Compound & Case & Theory & Remark & Effective Hubbard correlation energy U of the defect [eV] \\
\hline
N on O's site in amorphous InGaZnO4 (cooled at 270 K/ps) & at an O site originally bonded to Zn at 1.87 Å, Zn at 1.98 Å, In at 2.08 Å, In at 2.22 Å & DD-PBE0 & a learned potential made the glass; not checked against measurements, and a related check on crystals missed; a single hole may be bound too weakly; one site in one model; includes a lasting rearrangement of the glass & -0.53 \\